{"formula": "CaSc2AlO", "sg": "#123", "xc": "DFT-r2SCAN", "average QTAIM atomic volume of Ca [Å³]": 13.0, "average QTAIM atomic volume of Sc [Å³]": 13.6, "average QTAIM atomic volume of Al [Å³]": 38.4, "average QTAIM atomic volume of O [Å³]": 12.9}